DFT results

crystal	system	method	remark	vacuum level difference between the polar faces (positive minus negative) [eV]
a free-standing (101) film of 8 cation layers cut from polar orthorhombic (Pca21) HfO2	polar axis c, with 2 × (F⁻ added on the positive face and O replaced by F on the negative face) per 36 Å² cell	LDA on r2SCAN+rVV10 geometries	not checked against measurements; it may have no barrier to the lower form; only metastable	0.36
freestanding ZrO2 membrane with (101) faces and 8 cation layers, derived from the polar oIII polymorph (Pca2_1)	polar axis along c, 2 H2O adsorbed on each surface per 37 Å² cell	r2SCAN on r2SCAN+rVV10 geometries	not checked against measurements; it may have no barrier to the lower form; sensitive to the arrangement of H; only metastable	-1.95
a free-standing (001) film of 6 cation layers cut from polar orthorhombic (Pca21) Hf0.5Zr0.5O2	polar axis c, Hf and Zr in alternate planes, with 3 H2O taken up on each face and 1 × (H⁺ taken off on the positive face and H⁺ added on the negative face) per 26 Å² cell	r2SCAN+rVV10	not checked against measurements; some molecules are loosely bound and turn easily; sensitive to the arrangement of H	0.93